First-principles data

Within PW91, a (11-20) slab of ordered AlP0.5Sb0.5 (space group R3m, no. 160) (6.2 Å thick film) is found to have an electron work function of 4.99 eV.
Within GGA-PBEsol, a (001) slab of WIrO4 (space group P21/c, no. 14) (10.4 Å thick film) is found to have an electron work function of 5.24 eV.
A (111) slab of body-centered cubic Mo (4.5 Å thick film) was studied in SCAN (remark: doubtful), where its electron work function equals 3.93 eV. In the lab, it shows a work function of 4.3 eV (single crystal, (111) face, thermionic emission).
Within PW91, a (110) slab of bcc Sr (9.9 Å thick film) is found to have an electron work function of 2.61 eV. In the lab, Sr (fcc, Fm-3m) shows a work function of 2.74 eV (photoelectric).
Within GGA-PBEsol, a (110) slab of V2MnFe (space group P4/mmm, no. 123) (8.0 Å thick film) is found to have an electron work function of 4.80 eV.
Within optB86b-vdW, the (11-20) surface of Sn2Si3C2Ge3 (space group R3m) (7.4 Å film) is found to have an electron work function of 4.55 eV.
A (111) slab of L12 Pt3Zn (space group Pm-3m, no. 221) (8.9 Å thick film) was studied in LDA, where its electron work function equals 5.54 eV.
The (100) surface of W2FeB2 (space group Immm) (9.5 Å film) was studied in GGA-PBE (remark: doubtful), where its electron work function equals 4.67 eV.
A (110) slab of rock-salt ZrN (space group Fm-3m, no. 225) (11.2 Å thick film) was studied in optB88-vdW, where its electron work function equals 3.24 eV. Experimentally, ZrN (Fm-3m) has a work function of 3.9 eV.
Within GGA-PBEsol, a (100) slab of TiVGeSi3 (space group C2, no. 5) (4.1 Å thick film) is found to have an electron work function of 4.42 eV.
A (001) slab of cubic CoSe2 (space group Pa-3, no. 205) (11.7 Å thick film) was studied in r²SCAN (remark: doubtful), where its electron work function equals 4.72 eV.
A two-dimensional (2D) nanosheet of stage-2 LiC12 (1-layer slab) was studied in r²SCAN, where its electron work function equals 3.33 eV.
Sb substituting for Sn in a sheet of TiSnSe4 (25% Sb) was studied in RPBE, where its electron work function equals 5.50 eV.
Within r²SCAN, a two-dimensional (2D) nanosheet of ZrTaSnSe6 is found to have an electron work function of 5.45 eV.
Within GGA-PBEsol, a two-dimensional (2D) nanosheet of HfSeTe (space group P3m1, no. 156) (5-layer-thick film) is found to have an electron work function of 4.95 eV.
Within RPBE+D3, a (11-20) slab of ordered GaP0.5Sb0.5 (space group R-3m, no. 166) (3.7 Å thick film) is found to have an electron work function of 4.72 eV.